adsorbed cyclic CH2CH2CH2CH2CH2 on the RhAl(110) surface exposing both Al and Rh by rev-vdW-DF2 → longest C-C bond length within the adsorbate 1.56 Å
cyclo[CH(CH3)CH2CH2CH2CH2] ring adsorbed on Si-terminated PtSi(011) (b < a < c setting) by rev-vdW-DF2 → longest C-C bond length within the adsorbate 1.55 Å
cyclo[CH(SiH3)CHCHCHCH] adsorbed on Ru/Si-terminated CsCl-type RuSi(110) by rev-vdW-DF2 → longest C-C bond length within the adsorbate 1.53 Å
cyclo[CH2CH2CH2CHCH] adsorbed on Cu(111) by rev-vdW-DF2 → longest C-C bond length within the adsorbate 1.54 Å
ring fragment cyclo[C(CH2CH3)(SiI3)CHCHCHCH] adsorbed on the Si-terminated CoSi2(111) facet by rev-vdW-DF2 → longest C-C bond length within the adsorbate 1.54 Å, C-Si bond length within the adsorbate 1.93 Å, longest Si-I bond length within the adsorbate 2.50 Å
C6H6 bound to the Si-terminated (210) face of TiSi (unit cell with b < c < a) by rev-vdW-DF2 → longest C-C bond length within the adsorbate 1.40 Å
Al(iPr-amd)Cl2 adsorbed on Al-terminated θ-CuAl2(001), iPr-amd: N,N'-diisopropylacetamidinate by rev-vdW-DF2 → longest C-C bond length within the adsorbate 1.53 Å, longest Al-N bond length within the adsorbate 2.00 Å, longest C-N bond length within the adsorbate 1.53 Å, Al-Cl bond length within the adsorbate 2.35 Å
AlH(hfac) species adsorbed on a (111)-oriented iridium surface, hfac: hexafluoroacetylacetonate by rev-vdW-DF2 (remark: a bond is so stretched that an adsorbate may be little more than its pieces; some starts fell apart, so it may be short-lived) → longest C-C bond length within the adsorbate 1.54 Å, longest C-F bond length within the adsorbate 1.37 Å
Al(C2H5)3Cl adsorbed on Al/Ir-terminated IrAl(110) by rev-vdW-DF2 (remark: a bond is so stretched that an adsorbate may be little more than its pieces; some starts fell apart, so it may be short-lived) → longest C-C bond length within the adsorbate 1.54 Å, longest Al-C bond length within the adsorbate 2.50 Å, Al-Cl bond length within the adsorbate 2.30 Å
Mo((CH3)3CN)2(CH3NCH2)(N(CH3)2) adsorbed on Si-terminated hexagonal MoSi2(10-11) by rev-vdW-DF2 → longest C-C bond length within the adsorbate 1.54 Å
chd adsorbed on Al-terminated γ-TiAl(110), chd: 1,3-cyclohexadiene by rev-vdW-DF2 → longest C-C bond length within the adsorbate 1.54 Å
Ru(CF3C(O)CC(CF3)O)(hfac)(CO)2 adsorbed on Ru(0001), hfac: hexafluoroacetylacetonate by rev-vdW-DF2 → longest C-C bond length within the adsorbate 1.53 Å, longest C-F bond length within the adsorbate 1.39 Å
Ti(N(CH3)2)Cp adsorbed on N/Ti-terminated TiN(100) by rev-vdW-DF2 → longest C-C bond length within the adsorbate 1.43 Å
adsorbed cyclic CH2CH2CH2CH2CH2 on the HfN(100) surface exposing both Hf and N by rev-vdW-DF2 (remark: the program warned about an electronic state) → longest C-C bond length within the adsorbate 1.55 Å
Mo((CH3)3CN)2(N(CH3)2)2 adsorbed on Mo(110) precovered with 3.4 N(CH3)2 per nm², 1.75 nm² cell by rev-vdW-DF2 → longest C-C bond length within the adsorbate 1.54 Å, longest Mo-N bond length within the adsorbate 1.98 Å, longest C-N bond length within the adsorbate 1.45 Å
Al(CH3C(O)CHC(O)CH3)Cl2 adsorbed at the Al/Co-terminated (110) face of CoAl, acac: acetylacetonate by rev-vdW-DF2 → longest C-C bond length within the adsorbate 1.51 Å, C-O bond length within the adsorbate 1.41 Å, Al-O bond length within the adsorbate 1.86 Å, longest Al-Cl bond length within the adsorbate 2.32 Å